With r2SCAN, we obtain for In2AlGa3P6 [Cm, no. 8] a formation energy of -0.32 eV per atom. Calculations on HfAuAl [P-62m] with AM05 (remark: doubtful: it includes the strain energy of another functional's geometry) yield a formation energy of -0.57 eV per atom. Calculations on SrPdZnSn2 [P4/nmm, no. 129] with MACE-MPA-0 (machine-learned potential) yield a formation energy of -0.58 eV per atom. With r2SCAN, we obtain for Al2SiSe [I-42d, no. 122] a formation energy of -0.37 eV per atom. Calculations on an atomically thin sheet of Te2As2S [P-1, no. 2] (1-layer slab) with LDA (remark: doubtful: it includes the strain energy of another functional's geometry) yield a formation energy of 0.06 eV per atom. With PBEsol, we obtain for ScNi3PtAu [R3m, no. 160] a formation energy of -0.50 eV per atom. Calculations on Mo4InGeC2 [P-6m2, no. 187] with PBEsol yield a formation energy of -0.13 eV per atom. Calculations on Sc3FeIn3Ge2 [P-62m] with HSE06 (remark: doubtful: it includes the strain energy of another functional's geometry) yield a formation energy of -0.35 eV per atom. Calculations on MgZn5O6 [C2/m, no. 12] with MACE-MPA-0 (machine-learned potential) yield a formation energy of -1.67 eV per atom. Calculations on HfZrTi2S4Se4 [C2/m] with rev-vdW-DF2 yield a formation energy of -1.37 eV per atom. Calculations on CaAu3Zn3 [P6_3/m, no. 176] with SevenNet-0 (machine-learned potential) yield a formation energy of -0.39 eV per atom. Calculations on Ni8Sb [I4/mmm, no. 139] with HSE06 (remark: doubtful: it includes the strain energy of another functional's geometry) yield a formation energy of -0.08 eV per atom.